HSE06 hybrid DFT run on MnZrSnO₆ in P4₂nm finished: largest unsigned sphere-projected magnetic moment among manganese sites = 2.67 μ_B